First-principles data

- Ca2Zn7Al (space group P-4m2), neutral Ca interstitial, 30-atom cell, from the pure elements: DFT-r2SCAN (remark: doubtful) ΔE<sub>f</sub> 1.75 eV
- GaIn<sub>3</sub>PSb<sub>3</sub> (space group #160), neutral missing antimony atom (next to 4 In), vs. pure elements, 32 atoms/cell: DFT-PBEsol ΔE<sub>f</sub> 1.84 eV
- AlAs<sub>6</sub>Ga<sub>3</sub>In<sub>2</sub> (space group #25), neutral antisite indium on the gallium sublattice (site 2 of 2), vs. pure elements, 48 atoms/cell: DFT (LDA) (remark: doubtful: it includes the strain energy of another functional's geometry) ΔE<sub>f</sub> 0.12 eV
- Ca<sub>5</sub>HP<sub>3</sub> (space group #193), neutral argon at an interstitial site, vs. pure elements, 36 atoms/cell: DFT-r2SCAN ΔE<sub>f</sub> 3.67 eV
- La<sub>3</sub>LuO<sub>9</sub>Y<sub>2</sub> (space group #156), neutral antisite lutetium on the yttrium sublattice (site 1 of 2), vs. pure elements, 30 atoms/cell: PET-OMat-S (machine-learned potential) ΔE<sub>f</sub> -0.09 eV
- NV<sub>2</sub>Zn (space group #166), neutral missing nitrogen atom, vs. pure elements, 28 atoms/cell: PET-OMat-S (machine-learned potential) ΔE<sub>f</sub> 2.91 eV
- S<sub>2</sub>TaTe<sub>2</sub>Zr (space group #156), neutral antisite tantalum on the zirconium sublattice, vs. pure elements, 24 atoms/cell: DFT-r2SCAN (remark: doubtful: it includes the strain energy of another functional's geometry) ΔE<sub>f</sub> 1.80 eV
- Sr<sub>2</sub>AlNbO<sub>6</sub> (strontium aluminum niobate) (space group #87), neutral missing strontium atom, vs. pure elements, 40 atoms/cell: DFT-HSE06 (remark: doubtful: it includes the strain energy of another functional's geometry) ΔE<sub>f</sub> 10.42 eV
- ordered GaP<sub>0.875</sub>As<sub>0.125</sub> (space group #8), neutral missing gallium atom (site 3 of 8), vs. pure elements, 32 atoms/cell: SevenNet-0 (machine-learned potential) ΔE<sub>f</sub> 2.91 eV
- AuSn<sub>2</sub>Zr<sub>6</sub> (space group #157), neutral antisite gold on the zirconium sublattice (13-fold site), vs. pure elements, 27 atoms/cell: DFT-r2SCAN ΔE<sub>f</sub> 1.40 eV
- CaN<sub>4</sub>Zr<sub>3</sub> (space group #194), neutral missing zirconium atom (site 2 of 2), vs. pure elements, 48 atoms/cell: BEEF-vdW (remark: doubtful: it includes the strain energy of another functional's geometry) ΔE<sub>f</sub> 4.21 eV
- La4Zn3Bi8 (space group Fmm2), neutral La-on-Zn antisite (site 1 of 2), 30-atom cell, from the pure elements: DFT-PBEsol (remark: doubtful) ΔE<sub>f</sub> 0.75 eV
- BaUO<sub>4</sub> (barium uranate) (space group #57), neutral fluorine at an interstitial site, vs. pure elements, 24 atoms/cell: DFT-r2SCAN (remark: doubtful: it includes the strain energy of another functional's geometry) ΔE<sub>f</sub> -1.02 eV
- Pt3GaO8 (space group R-3m), neutral Ga interstitial, 24-atom cell, from the pure elements: HSE06+D3(BJ) (remark: doubtful: it includes the strain energy of another functional's geometry) ΔE<sub>f</sub> -4.01 eV
- MgCd2HgS4 (space group Pm), neutral Hg interstitial, 32-atom cell, from the pure elements: DFT-PBEsol ΔE<sub>f</sub> 1.94 eV
- Cs4FeO3 (space group P-1), neutral O vacancy (7-fold site), 32-atom cell, from the pure elements: DFT-PBEsol ΔE<sub>f</sub> 4.54 eV